Calculated properties

platinum(II,IV) oxide (Pt3O4) in #223, ε_[001] = -1.5%, uniaxial / DFT-HSE06 / calculated band gap E_g: 0.00 eV
RbAuSe in #63, (001) biaxial strain, ε = +2% / GW (G0W0 from PBE) / calculated band gap E_g: 2.80 eV
Bi2Sb2Se3Te3 in Imm2 / AM05 / calculated band gap E_g: 0.00 eV
PtSnSe3 in #12, under +3.6% shear between [100] and [010] / vdW-DF-C09 / calculated band gap E_g: 0.70 eV
ordered W0.5Mo0.5O3 in #160, (0001) biaxial strain, ε = -1.5% / DFT-HSE06 / calculated band gap E_g: 3.29 eV
AgCu3Zn4 in #123 / DFT-HSE06 / calculated band gap E_g: 0.00 eV
NaAg2ScCl6 in #146 / DD-PBE0 / calculated band gap E_g: 5.04 eV
spinel CuCr2Se4 / DFT-PBEsol / calculated band gap E_g: 0.00 eV; vs measured: band gap 0 eV (spinel, metallic, no gap)
FeSeO in #14, (100)-plane biaxial strain: +2.4%, cell clamped out of plane / DFT-HSE06 (remark: doubtful: the k-points may have missed a band edge, or a crossing of bands) / calculated band gap E_g: 3.04 eV
MgSnSe2 in #123 / DFT-HSE06 / calculated band gap E_g: 0.00 eV
Co2PdSiO4 in #42 / r²SCANh / calculated band gap E_g: 0.92 eV
SnSi4Ge5 in Imm2 / DFT-r2SCAN / calculated band gap E_g: 0.48 eV
ordered LaTa0.5Nb0.5O4 in #5, (100) biaxial strain, ε = +0.8% / PBE0 / calculated band gap E_g: 6.22 eV
C10H10F6BrN2P in C2/m / HSE06+D3 / calculated band gap E_g: 5.40 eV
Mg3Pd4Al2 in #164, with the lattice vectors of Mg3Pd4Hg2 / HSE12s+SOC / calculated band gap E_g: 0.00 eV
Mn2AgAl3 in #123 / DFT-PBEsol / calculated band gap E_g: 0.00 eV
rhombohedral Lu6MoO12, uniaxially strained by -3% along [0001], zero transverse strain / DFT-PBEsol / calculated band gap E_g: 1.80 eV
sodium tin trichloride (NaSnCl3) in #1, with the lattice vectors of AgSnCl3 / GW (G0W0 from r²SCAN) / calculated band gap E_g: 4.84 eV
ordered Pb2CdO2Br0.5Cl1.5 in #1, (010) biaxial strain, ε = +0.75% / r²SCAN+rVV10+SOC / calculated band gap E_g: 2.50 eV
Cu2ZnCdGa2S6 in P1 / r²SCAN+D3(BJ) / calculated band gap E_g: 0.88 eV
CuP2VS6 in #13 / DFT (LDA) (remark: not the ground state) / calculated band gap E_g: 0.00 eV
ordered NbS0.5Se0.5Te in #156, with the lattice vectors of Mo2SSeTe2 / r²SCAN+rVV10 / calculated band gap E_g: 0.00 eV
NaAg3HfTe4 in #215, ε_[001] = +0.8%, uniaxial / DFT-HSE06 / calculated band gap E_g: 2.40 eV
Ba2CoPtN in #123, P = 6 GPa / HISS / calculated band gap E_g: 0.00 eV